DFT results

crystal & case & theory & remark & result \\
\hline
alpha-cristobalite SiO2 (101) surface carrying 4.9 × 10¹⁴ single silanols/cm² & band of the scissor of NH2 bonded to Hf (one mode per cell) at the reacting site after the step O-HfBr3* + NH3 → O-HfBr2(NH2)* + HBr (earlier: HfBr4 binds at O-H and loses Br as HBr), computational cell 1.6 nm² in area & rev-vdW-DF2 & not checked against measurements; the product may have lower forms & infrared intensity (per cell, field normal to the surface) 7.0 km/mol \\
bare amorphous InGaZnO4 & band of the Al-O stretch of O bonded to Al and two Zn (one mode per cell) at the reacting site after the step AlMe2* → AlMe* + Me* (earlier: AlMe3 monomer dissociates at its bond to Me), 1.2 nm² cell & PBEsol & not checked against measurements; one small patch, and a learned potential made the glass; the product may have lower forms; rough, from few k-points & infrared intensity (per cell, summed over both in-plane directions) 95 km/mol \\
Si(001)-(2×1) slab with the remaining surface sites passivated by hydrogen & band of the antisymmetric deformation of CH3 bonded to Si (2 modes per cell) at the reacting site after the step SiH3CH3(g) → SiH3* + CH3* (at the two atoms of one dimer (bare Si and bare Si)), computational cell 2.4 nm² in area & r2SCAN+rVV10 & not checked against measurements; the product may have lower forms & infrared intensity (per cell, field normal to the surface) 0.5 km/mol \\
β-Si3N4(0001) with surface densities of 6.0 nm⁻² for NH2 and 6.0 nm⁻² for NH & band of the bend of NH bonded to two Si (the lower in wavenumber of 2 such; 2 modes per cell) at the reacting site before the step N-H* + MoCl5 → N-MoCl4* + HCl, computational cell 1.5 nm² in area & rev-vdW-DF2 & not checked against measurements & infrared intensity (per cell, field normal to the surface) 0.4 km/mol \\